Task: estimate the rVV10 result for Ti3AlSi (space group Pm-3m).
Answer: average DOS within approximately ±0.2 eV of the Fermi level 0.846 states/eV per atom

Task: estimate the PBE+D3(BJ) result for trigonal Te2Zr (space group P-3m1).
Answer: average DOS within approximately ±0.2 eV of the Fermi level 0.336 states/eV per atom, mean Fermi velocity ⟨vF⟩ 5.392 10⁵ m/s, Drude plasma energy ħω_p averaged over directions 3.203 eV, free-carrier plasma energy in the ab plane 3.598 eV, Drude plasma energy ħω_p along the c axis 2.212 eV and direction-averaged ρλ 27.87 10⁻¹⁶ Ω m²

Task: estimate the DFT (PBE) result for hcp Os (under 7.5 GPa pressure).
Answer: average DOS within approximately ±0.2 eV of the Fermi level 0.576 states/eV per atom and mean Fermi velocity ⟨vF⟩ 8.162 10⁵ m/s

Q: What does DFT (PBEsol) give for TaW2 (space group Fmmm) (+1.2% uniaxial strain along [001])?
A: The average DOS within approximately ±0.2 eV of the Fermi level is 0.439 states/eV per atom, the mean Fermi velocity ⟨vF⟩ is 7.890 10⁵ m/s, the ΔE vs. the undeformed cell is 2.132 meV per atom and the uniaxial stress σ (positive in tension) is 3.441 GPa.

Task: estimate the DFT (PBE) result for tetragonal ordered Ba0.5Ca0.5CrO3 (space group P4/mmm) (remark: not the ground state).
Answer: average DOS within approximately ±0.2 eV of the Fermi level 0.673 states/eV per atom, spin polarization around the Fermi energy 96.92 % and largest on-site spin moment 1.832 μ_B

Task: estimate the r2SCAN meta-GGA result for orthorhombic O3RuSr (space group Imma).
Answer: average DOS within approximately ±0.2 eV of the Fermi level 0.245 states/eV per atom, spin polarization around the Fermi energy -98.94 % and largest on-site spin moment 1.119 μ_B
Measurements on O3RuSr (perovskite, Pnma) find an ordered moment of 1.4 μB (for Ru, neutron diffraction).

Task: estimate the DFT (PBEsol) result for HfW2CN2 (space group P3m1) (at 12 GPa).
Answer: average DOS within approximately ±0.2 eV of the Fermi level 0.414 states/eV per atom

Q: What does DFT (PBE) give for TiS (space group P63/mmc) (+1.5% biaxial strain in the (0001) plane)?
A: The average DOS within approximately ±0.2 eV of the Fermi level is 0.722 states/eV per atom, the mean Fermi velocity ⟨vF⟩ is 2.655 10⁵ m/s, the ΔE vs. the undeformed cell is 4.814 meV per atom and the average in-plane normal stress (+ tensile, − compressive) is 3.111 GPa.